First-principles data

[r2SCAN+rVV10] single Cd atom on S-deficient freestanding monolayer 1T-HfS2, one S atom removed from the top surface, adsorption site on approach from below: Bader charge of Cd = 0.06 e, Hirshfeld moment of Cd = 0.00 μB, net spin moment = 0.0 μB, shortest Cd-S distance = 3.61 Å
[RPBE on r2SCAN geometries] HfB2 [P6/mmm, hexagonal], Ir_B, chemical potentials bounded by the elemental phases or spontaneous vacancy formation, competing compounds not considered (remark: not checked against measurements; may not be converged with the cell's size): solution energy (Hf-rich, Ir from bulk Ir) = 3.11 eV, solution energy (B-rich, Ir from bulk Ir) = 4.57 eV
[r²SCAN] amorphous In2O3, O atom (neighbours In at 2.11 Å (which has 5 O), In at 2.18 Å (5 O), In at 2.27 Å (6 O), In at 2.27 Å (6 O); 2.71 Å from the defect) at an O vacancy (charge 0; the missing O was bonded to 4 In; nearest metals In at 2.0 Å, In at 2.1 Å, In at 2.3 Å, In at 2.8 Å and In at 3.4 Å) (remark: such values missed their lab check; a learned potential made the glass; the structure isn't a minimum in HSE06; it may ionize in a larger cell; the sign means little, as η is near 1): quadrupole coupling C_Q of ¹⁷O = -1.74 MHz, field-gradient asymmetry η = 0.99
[GGA-PBEsol] GaAs [F-43m], ordered alloy with Sn on 1 of 8 Ga sites, neutral Ga7SnAs8 cell of symmetry F-43m, in tension along [111], other stresses relaxed: true tensile stress (at 1% tensile strain) = 0.63 GPa, true tensile stress (at 2.5% tensile strain) = 1.93 GPa, true tensile stress (at 5% tensile strain) = 4.12 GPa, true tensile stress (at 7.5% tensile strain) = 6.33 GPa, true tensile stress (at 10% tensile strain) = 8.23 GPa, true tensile stress (at 12.5% tensile strain) = 9.71 GPa
[r2SCAN+rVV10] amorphous La2Hf2O7, reaction La-O + NH3 → La-NH2 + H-O of one molecule with one La-O bond, at one 2.41 Å bond picked for a low transition state and for a low product, with the attacked La bonded to 6 O, and the leaving O to 1 Hf and 2 La at angles of 86° and 117° to the bond (remark: not checked against measurements; a learned potential made the glass; other bonds change too; the search is unsure in glasses with a metal; the energy may include a settling of the glass): energy of the molecule beside the bond before it reacts (relative to the free gas and the empty glass) = -0.12 eV
[rev-vdW-DF2 on r2SCAN+rVV10 geometries] a-MgSiO3, one Ar atom, lowest-energy solute site in one amorphous cell, centred 2.56 Å from the nearest atom of the solute-free host, minimum solute–host separation r(Ar–Mg) = 2.56 Å (remark: not checked against measurements; a learned potential made the glass; bonds of the glass change): solution energy (from the free gas, negative if bound) = 0.47 eV
[r²SCAN] MoSi2 [I4/mmm, tetragonal], (001) cleavage with H occupying interstitial sites on the fracture plane, C11b structure with 2.44 H atoms per nm² (equivalently 1 per 4 2D primitive cells), neutral cell, separation between planes 1.33 Å apart, both cleavage faces terminated by Si: traction (at a rigid opening of 2.2 Å) = 4.52 GPa
[r2SCAN ΔSCF] amorphous In-Ga-Zn oxide (In:Ga:Zn = 3:2:1), O atom (neighbours Ga at 1.88 Å (which has 5 O), In at 2.08 Å (5 O), In at 2.10 Å (6 O)), defect-free, quenched sample 8 (remark: not checked against measurements; a learned potential made the glass): core-level O 1s binding-energy shift (relative to its element's mean in the defect-free film) = -0.46 eV
[optB88-vdW//rev-vdW-DF2] the reaction AlI* → Al* + I* on Al-terminated Ni2Al3(10-11) (remark: this method puts whole depositions too far uphill): reaction energy (each species adsorbed separately) = -0.46 eV
[RPBE on r2SCAN geometries] Pt substituting for Ti in amorphous Ti42C17N41, site-averaged (remark: not checked against measurements; a learned potential made the glass; some hops differ from the host atom's; only 2 sites gave a value; sites were chosen for an easy hop of the host's atom): binding energy to a neighbouring Ti vacancy (positive if they attract) = 0.55 eV, activation energy of the vacancy hop relative to Ti's own (barrier difference less binding) = -0.59 eV
[r²SCAN] Si substituting for Mo at the coincidence interface of tetragonal MoSi2(110) with Ta-terminated WC-type TaN(0001), one antisite atom per 0.71 nm², matched at 4:9 surface cells, rotated by 0.1°, TaN strained by 2.8% and 2.5% (remark: not checked against measurements; an idealized interface, with no sites tried inside the TaN; the host has moments that may be an artifact; the conductor would break within itself first): free-surface segregation energy from a substitutional site in bulk MoSi2 (negative if bound) (antisite atom on the MoSi2 fracture surface) = -4.18 eV
[PBE0-D3(BJ)/SMD//B3LYP-D4 with no outer waters] aqueous conversion of [Ce(C6H6O7)(H2O)6]⁺ (capped square antiprismatic, doublet, ligand bound by 1 alcohol OH and 2 carboxyl O, protonated at carboxyl O and coordinated alcohol O) to [Ce(C6H6O7)(H2O)5]⁺ (square antiprismatic, doublet, ligand bound by 1 alcohol OH and 2 carboxyl O, protonated at carboxyl O and coordinated alcohol O), balanced by liquid water; ligand, in any protonation state: citrate (remark: not checked against measurements): standard Gibbs energy change at 25 °C = 5.1 kJ/mol